DFT results

GW (G0W0 from PBE) predicts that Al3As2Sb (P3m1) has a calculated minimum direct energy gap of 1.398 eV.
PBE predicts that monoclinic Hf4Zr2C3N3 (Cm, monoclinic) ((010) plane strained biaxially by +1.2%) has an atomic volume of 13 Å^3/atom.
r2SCAN predicts that a free-standing 2D crystal of SrBi2Te4 has a calculated band gap of 1.5 eV.
PBE predicts that monoclinic LiGeTaO5 (C2/c, monoclinic) (+2.4% strain along the [010] axis, no transverse cell relaxation) (remark: doubtful) has a hole eff. mass (directional harmonic avg.) of 3.443 mₑ.
vdW-DF2 predicts that trigonal MgCd4ZnS6 (P3m1, trigonal) has a calculated band gap of 1.4 eV.
PBEsol gives monoclinic ordered Sn0.5Si2Ge1.5C (Cm, monoclinic) a density of states within about 0.2 eV of the Fermi energy of 0.074 states/eV per atom.
PET-OMat-S (machine-learned potential) predicts that GaAlN2 (Cm) (+1% biaxial strain in the (100) plane) has an atomic volume of 11 Å^3/atom.
rigid-ion Morse (force field) gives orthorhombic BaTiO3 (+1.5% uniaxial strain parallel to [100]) (remark: doubtful) a strain energy per atom of 1.161 meV/atom and an applied uniaxial stress (σ > 0 for tension) of 1.898 GPa.
PBE+U gives Li2FeF5 (C2/c) a highest spin moment of any atom of 4.420 μ_B.
PBE gives hcp Ag (P63/mmc) (started as hcp) a density of states within about 0.2 eV of the Fermi energy of 0.288 states/eV per atom.
PBE gives rhombohedral YZrS2 (R-3m, rhombohedral) (6 GPa) an atomic volume of 18 Å^3/atom.
EAM (force field) predicts that gamma-TiCu (P4/nmm) (at 6 GPa) (remark: without LO-TO splitting) has an ω_max(Γ) of 292 cm-1.